{"compound": "C10H16ClN3O3", "space_group": "P-1, #2", "method": "r2SCAN+rVV10 shifted to the HSE06 gap", "refractive index at long wavelengths": 1.84, "electronic permittivity": 3.40, "refractive index at 589 nm": 2.04, "birefringence at long wavelengths": 0.600, "birefringence at 589 nm": 1.019, "onset of direct absorption at 1 per μm [eV]": 2.67}
{"compound": "BaF6Ti", "space_group": "R-3, #148", "method": "r2SCAN shifted to the HSE06 gap", "refractive index at long wavelengths": 1.53, "electronic permittivity": 2.34, "refractive index at 589 nm": 1.54, "birefringence at long wavelengths": 0.006, "birefringence at 589 nm": 0.006, "Abbe number": 56}
{"compound": "BaCuDyTe3", "space_group": "Cmcm, #63", "method": "r2SCAN+rVV10 shifted to the HSE06 gap", "refractive index at long wavelengths": 2.84, "electronic permittivity": 8.08, "refractive index at 589 nm": 3.25, "birefringence at long wavelengths": 0.095, "birefringence at 589 nm": 0.103, "onset of direct absorption at 1 per μm [eV]": 1.87}
{"compound": "Cl4Cs2I2U", "space_group": "I4/mmm, #139", "method": "r2SCAN+U shifted to the HSE06 gap", "refractive index at long wavelengths": 1.75, "electronic permittivity": 3.07, "refractive index at 589 nm": 1.79, "birefringence at long wavelengths": 0.045, "birefringence at 589 nm": 0.055, "Abbe number": 27}